Simulation summary

At the DFT-r2SCAN level, orthorhombic HfRhSi in Pnma shows a formation energy of -1.1 eV per atom.

At the DFT-HSE06 level, trigonal In<sub>3</sub>AlGa<sub>2</sub>As<sub>3</sub>Sb<sub>3</sub> in P31m shows a hole mass (harmonic mean over directions) of 0.115 m_e and an energy of mixing from InGaAsSb and InAlAsSb in the P3m1 structure of 0.720 meV/atom.

At the r2SCAN+rVV10 level, substitutional Pb on the Li site (Pb<sub>Li</sub>) (next to 1 As, 3 Li and 2 Sb) in orthorhombic Cs<sub>2</sub>Li<sub>4</sub>AsSb in Pmm2 (on 1 of 16 sublattice sites) shows a computed widest gap near the Fermi level of 1.016 eV and a computed gap between filled and empty levels of 0.000 eV.

According to MACE-MPA-0 (machine-learned potential), monoclinic Sc<sub>3</sub>Au<sub>2</sub>Al<sub>2</sub>Zn<sub>2</sub> in Cm has a volume of 18 Å³ per atom.

At the DFT-r2SCAN level, the (100) surface of SnZn2Sb2 in I4cm (12.5 Å film) shows a density of states within about 0.2 eV of the Fermi level of 0.330 states/eV per atom.

At the DFT-r2SCAN level, the (11-20) surface of SrY2S3 in P-3m1 (7.9 Å film) shows a surface energy of 1.1 J/m².

According to DFT-PBEsol, the (100) surface of EuCoGe3 in I4mm (8.5 Å film) has a surface energy of 1.2 J/m².

According to DFT-PBEsol, GeCr2VSe4S2 in P1 has a magnetic moment of 0.7 μB per atom.

According to WC, a (001) thin film of CoSe<sub>2</sub> (roughly 10 angstroms thick) has a work function of 5.2 eV.

At the MS0 level, a neutral Al vacancy (V<sub>Al</sub>) (site 2 of 3) in monoclinic InAl<sub>3</sub>P<sub>2</sub>As<sub>2</sub> in Pm (vs. pure elements, 32 atoms/cell) (remark: doubtful: it includes the strain energy of another functional's geometry) shows a formation energy of 4.0 eV.

At the DFT-HSE06 level, a (100) film of IrB (about 8 Å thick, with Pt for the outermost Ir) shows a density of states within about 0.2 eV of the Fermi level of 0.215 states/eV per atom.

According to DFT-PBEsol, Pt6Ni2Al in C2/m has a volume of 14 Å³ per atom.